Calculated properties

[rev-vdW-DF2//r2SCAN+rVV10] (111) face of germanium capped with hydrogen atoms, neutral Se atom on Ge's site, in-plane supercell area 1.25 nm² (remark: r2SCAN+rVV10 missed its lab check; includes a rearrangement of the surface): ΔE_seg from layer 8 to layer 2 (negative values favour segregation) = -0.54 eV, segregation energy to the third atomic layer, referenced to the eighth layer (negative if favorable) = 0.01 eV
[r2SCAN+rVV10] H-covered 3C-SiC(001)-2×1, neutral P atom on C's site, 1.52 nm² cell (remark: this method missed its lab check; a carrier lies partly on the slab's underside): ΔE_seg from layer 8 to layer 2 (negative values favour segregation) = -0.55 eV, segregation energy from the eighth atomic layer to the fourth atomic layer (between the dimer rows) (negative if favourable) = -0.07 eV, segregation energy from the eighth atomic layer to the fourth atomic layer (under a dimer row) (negative if favourable) = 0.46 eV, 8th-to-6th-layer segregation energy (negative if favourable) = 0.19 eV